Au2Cu2InSn (I4mm) | PBEsol | near-Fermi-level density of states (DOS, window half-width ≈ 0.2 eV): 0.296 states/eV per atom
NbSi4Ti (Amm2), (010) face, 3.5 Å slab | PBEsol | near-Fermi-level density of states (DOS, window half-width ≈ 0.2 eV): 0.964 states/eV per atom
FeB-type LaSi | PBE+D4 | near-Fermi-level density of states (DOS, window half-width ≈ 0.2 eV): 0.825 states/eV per atom
CoIrSi4 (P4/mmm) | vdW-DF | near-Fermi-level density of states (DOS, window half-width ≈ 0.2 eV): 0.359 states/eV per atom
Ag3Pt (Pm-3m) | PBEsol (remark: doubtful) | near-Fermi-level density of states (DOS, window half-width ≈ 0.2 eV): 0.298 states/eV per atom
InNi2Sn (Fm-3m) | WC | near-Fermi-level density of states (DOS, window half-width ≈ 0.2 eV): 0.345 states/eV per atom | Fermi velocity averaged over the Fermi surface: 7.620 10⁵ m/s
MnPt (P4/mmm), (110) face, 10.1 Å slab | r2SCAN (remark: not the ground state) | near-Fermi-level density of states (DOS, window half-width ≈ 0.2 eV): 0.511 states/eV per atom | spin polarization P close to the Fermi level: -36.71 % | highest spin moment of any atom: 4.275 Bohr magnetons
hcp Y | r2SCAN | near-Fermi-level density of states (DOS, window half-width ≈ 0.2 eV): 1.808 states/eV per atom | Fermi velocity averaged over the Fermi surface: 2.833 10⁵ m/s
HfSeTe (P3m1), 2D sheet, 3-layer slab | r2SCAN | near-Fermi-level density of states (DOS, window half-width ≈ 0.2 eV): 0.144 states/eV per atom
CuO2Sn (P4mm), 2D sheet, 1 ML | LDA (remark: doubtful) | near-Fermi-level density of states (DOS, window half-width ≈ 0.2 eV): 0.237 states/eV per atom
SiTe2 (P-3m1) | r2SCAN+D3(BJ) | near-Fermi-level density of states (DOS, window half-width ≈ 0.2 eV): 0.404 states/eV per atom | Fermi velocity averaged over the Fermi surface: 5.451 10⁵ m/s
RuRhAl2, (110) film, about 10 Å thick | WC | near-Fermi-level density of states (DOS, window half-width ≈ 0.2 eV): 0.594 states/eV per atom
Al2Ge2La (P-3m1), (11-20) face, 6.5 Å slab | PBE | near-Fermi-level density of states (DOS, window half-width ≈ 0.2 eV): 0.327 states/eV per atom
FeLiSSe (P3m1), (11-20) face, 3.5 Å slab | PBEsol (remark: doubtful) | near-Fermi-level density of states (DOS, window half-width ≈ 0.2 eV): 1.263 states/eV per atom
HfTe6VZr (Cm), 2D sheet, 1 ML | PBE+D3(BJ) | near-Fermi-level density of states (DOS, window half-width ≈ 0.2 eV): 0.551 states/eV per atom | spin polarization P close to the Fermi level: 55.50 % | highest spin moment of any atom: 1.546 Bohr magnetons
Nb5S8 (C2/m), 2D sheet, 2-layer slab | LDA | near-Fermi-level density of states (DOS, window half-width ≈ 0.2 eV): 0.338 states/eV per atom
MoRu3 (P63/mmc), (0001) surface, 8.6 Å film | PBEsol | near-Fermi-level density of states (DOS, window half-width ≈ 0.2 eV): 0.956 states/eV per atom
N3Ta2W (P-62m), (10-10) face, 13.4 Å slab | PBEsol | near-Fermi-level density of states (DOS, window half-width ≈ 0.2 eV): 0.386 states/eV per atom
As (Cmce), 2D sheet, 3-layer slab | rev-vdW-DF2 | near-Fermi-level density of states (DOS, window half-width ≈ 0.2 eV): 0.044 states/eV per atom
CoFe2Ni (P4/mmm), (110) face, 4.1 Å slab | revPBE | near-Fermi-level density of states (DOS, window half-width ≈ 0.2 eV): 0.690 states/eV per atom | spin polarization P close to the Fermi level: -58.64 % | highest spin moment of any atom: 3.011 Bohr magnetons
Bi2Nb3Ti3 (R32), (10-10) face, 4.3 Å slab | PBEsol | near-Fermi-level density of states (DOS, window half-width ≈ 0.2 eV): 1.132 states/eV per atom
SSc, (110) surface slab, thickness ≈ 11 Å | PBEsol | near-Fermi-level density of states (DOS, window half-width ≈ 0.2 eV): 0.467 states/eV per atom
GeNiPtSi (Pmc21), (010) face, 11.8 Å slab | PBEsol | near-Fermi-level density of states (DOS, window half-width ≈ 0.2 eV): 0.474 states/eV per atom
Fe (Fm-3m) | LDA (remark: doubtful) | near-Fermi-level density of states (DOS, window half-width ≈ 0.2 eV): 1.573 states/eV per atom | Fermi velocity averaged over the Fermi surface: 3.890 10⁵ m/s